Computed values

According to r²SCAN, Cd3STe2 in Imm2 (biaxially strained by -3% in the (001) plane, cell otherwise fixed) has an average of the two in-plane principal stresses (tension taken as positive) of -3.410 GPa.

According to PBEsol, tetragonal copper cadmium germanium selenide (-2% (001) biaxial strain) (remark: doubtful) has an average of the two in-plane principal stresses (tension taken as positive) of -1.424 GPa.